First-principles data

Compound; Case; Theory; Remark; Result; observed
R-3m CuRhO2 (01-12)/Pbam PbZrO3 (001); -; r²SCAN+rVV10; -; "work of separation 1.91 J/m²; shortest distance across 2.09 Å; interface dipole 1.03 eV"; -
P63/mmc SrAgP(0001) on R-3m RbTbSe2(0001); -; r²SCAN+rVV10 with HSE06 band edges; 4f levels left out; "valence offset (film less substrate) 2.41 eV; conduction offset (film less substrate) 0.82 eV"; -
GdSi contact to Si (100), with Ir segregated at the interface; -; DFT-r2SCAN; -; interface energy 0.53 J/m²; -
WSi2 (101)/Pb (111) interface; -; r²SCAN+rVV10; -; "work of separation 1.38 J/m²; work of adhesion (at most twice the metal's surface energy) 0.93 J/m²; contact angle 0 degrees; spacing 2.34 Å"; -
TaN-terminated Ta2N (11−21)/Rh (001) interface; -; r²SCAN+rVV10; -; spacing 1.91 Å; -
Al0.0625Ga0.9375Sb/AlP0.125Sb0.875 heterojunction grown on Al0.0625Ga0.9375Sb(001); -; HSE06+SOC; -; "electron barrier from the first layer into the second 0.284 eV; hole barrier from the first layer into the second 0.464 eV; calculated first layer's gap 0.637 eV; calculated second layer's gap 1.385 eV"; -
I-42d CuInSe2 (110)/F-43m GaAs (110); -; r²SCAN+rVV10 with dielectric-dependent hybrid r²SCAN band edges; this method missed its lab check; conduction offset (film less substrate) -0.76 eV; -
Ta3Ca in contact with SiO2; -; r²SCAN with HSE06 band edges; "a learned potential made the glass; doubtful"; hole barrier 6.138 eV; -
Ia-3 Gd2O3 (110)/Fm-3m Cs2ZrCl6 (110); -; r²SCAN+rVV10 with HSE06 band edges; 4f levels left out; "valence offset (film less substrate) 1.91 eV; conduction offset (film less substrate) 2.38 eV"; -
Fddd TiGe2(010) on P-3m1 HfS2(0001); -; r²SCAN+rVV10 with HSE06 band edges; this method failed a lab check: a barrier's change between two metals on one substrate; "electron barrier 0.25 eV; hole barrier 1.60 eV"; -
GaAs/AlAs0.75P0.25 heterojunction grown on GaAs(110); -; HSE06+SOC; -; "electron barrier from the first layer into the second 0.009 eV; hole barrier from the first layer into the second 0.668 eV; calculated first layer's gap 1.304 eV; calculated second layer's gap 1.982 eV"; -
I-42m Cu2CdSnTe4 (101)/Fm-3m ZrO2 (111); -; r²SCAN+rVV10 with HSE06 band edges; -; "valence offset (film less substrate) 3.61 eV; conduction offset (film less substrate) -0.88 eV"; -
NiSb2 contact to ZnTe (001); -; DFT-r2SCAN; -; interface energy 0.92 J/m²; -
Ag(001) on CeO2(111) (fluorite structure); -; r²SCAN+rVV10; -; spacing 2.11 Å; -
Al0.125Ga0.875N/In0.3125Al0.5625Ga0.125N heterojunction grown on ZnO(0001); -; HSE06+SOC; -; "electron barrier from the first layer into the second -0.296 eV; calculated first layer's gap 3.247 eV"; -
TiSi2 contact to Si (100), with Pt segregated at the interface; -; DFT-r2SCAN; -; interface energy 1.04 J/m²; -
P63/mcm Sc5Si3 (0001)/P-421m BaS3 (101); -; r²SCAN+rVV10; -; "shortest distance across 2.35 Å; interface dipole -1.12 eV"; -
F-43m GaAs (110)/Fd-3m Ge (110), lattice match 2; -; r²SCAN+rVV10; this method missed its lab check; "valence offset (film less substrate) -0.57 eV; conduction offset (film less substrate) -0.02 eV"; "the interface of GaAs with Ge: valence band offset 0.51 eV (Ge's edge is the higher, (001) face); the interface of Ge with GaAs: conduction band offset 0.27 eV (GaAs's edge is the higher)"
Fm-3m Ni (110)/R3m GeTe (11-20); -; r²SCAN+rVV10; -; "shortest distance across 2.24 Å; interface dipole -0.13 eV"; -
Ni2Si (101)/Hf (0001) interface; -; r²SCAN+rVV10; -; spacing 1.86 Å; -
P21/c As2Se3 (010)/Fddd InOF (101); -; r²SCAN+rVV10; -; "work of separation 0.40 J/m²; shortest distance across 2.74 Å; interface dipole -0.62 eV"; -
P63/mmc AgCoO2(0001) on P6322 BaAl2O4(0001); -; r²SCAN+rVV10 with HSE06 band edges; -; "valence offset (film less substrate) 2.68 eV; conduction offset (film less substrate) -0.16 eV"; -
substitutional P on Ge or Si sites at the Si0.5Ge0.5/Si(001) interface; 1.69×10¹⁴ atoms/cm²; DFT-r2SCAN; the alloy is an ordered stand-in; "energy relative to the main interface site (in place of Si, in the interior of Si0.5Ge0.5) 0.18 eV; energy relative to the main interface site (in place of Ge, in the interior of Si0.5Ge0.5) 0.13 eV"; -
CoPt3 on 3C-SiC(110); -; r²SCAN with HSE06 band edges; this method failed its lab check; "electron barrier 0.57 eV; hole barrier 1.65 eV"; -